Simulation summary

Q: What does DFT-r2SCAN give for Na2Fe2Ru2O9 (P-3c1)?
A: The largest atomic moment is 3.66 μB, the magnetisation is 0.00 T and the lead of parallel spins over the best other order is -333 meV per magnetic atom.

Task: estimate the DFT-r2SCAN result for Y5Pt2Bi (Amm2) (remark: the magnetic order is undecided).
Answer: largest atomic moment 0.10 μB, magnetisation 0.02 T and size of the spin polarisation at Fermi level 16 %

Q: What does r2SCAN+U give for SrNiHf2O6 (P21)?
A: The largest atomic moment is 1.69 μB, the magnetisation is 0.00 T and the lead of parallel spins over the best other order is -1 meV per magnetic atom.

Q: What does DFT-r2SCAN give for TlPr2MnTe5 (P1) (remark: 4f moments left out)?
A: The largest atomic moment is 4.40 μB, the magnetisation is 0.00 T, the size of the spin polarisation at Fermi level is 0.00 % and the lead of parallel spins over the best other order is -93 meV per magnetic atom.

Task: estimate the r2SCAN+U+rVV10 result for Cr2SnO5 (R-3m).
Answer: largest atomic moment 2.42 μB, magnetisation 0.00 T and lead of parallel spins over the best other order -23 meV per magnetic atom

Task: estimate the r2SCAN+rVV10 result for Mg2CoSe3 (P-3m1) (remark: the magnetic order is undecided).
Answer: largest atomic moment 2.22 μB, magnetisation 0.17 T, size of the spin polarisation at Fermi level 21 % and lead of parallel spins over the best other order 0.0 meV per magnetic atom

Q: What does DFT-r2SCAN give for Co2GaB (C2/m)?
A: The largest atomic moment is 1.04 μB, the magnetisation is 0.00 T, the size of the spin polarisation at Fermi level is 0.00 % and the lead of parallel spins over the best other order is -23 meV per magnetic atom.

Q: What does DFT-r2SCAN give for CoAg6Sn (R-3m)?
A: The largest atomic moment is 2.00 μB, the magnetisation is 0.00 T, the size of the spin polarisation at Fermi level is 0.00 % and the lead of parallel spins over the best other order is -6 meV per magnetic atom.

Task: estimate the r2SCAN+rVV10 result for YCoGaTe5 (P4/nmm) (remark: the magnetic order is undecided).
Answer: largest atomic moment 1.23 μB, magnetisation 0.00 T, size of the spin polarisation at Fermi level 0.00 % and lead of parallel spins over the best other order 0.0 meV per magnetic atom

Q: What does OFR2 give for MnFeCo2 (Pmm2)?
A: The largest atomic moment is 2.38 μB, the magnetisation is 0.00 T and the size of the spin polarisation at Fermi level is 0.00 %.

Q: What does DFT-r2SCAN give for LaVMn2 (P4/nmm) (remark: the magnetic order is undecided)?
A: The largest atomic moment is 3.55 μB, the magnetisation is 0.16 T and the size of the spin polarisation at Fermi level is 10 %.

Task: estimate the r2SCAN+U result for manganese(II) metasilicate (R-3).
Answer: largest atomic moment 4.12 μB, magnetisation 0.00 T and lead of parallel spins over the best other order -70 meV per magnetic atom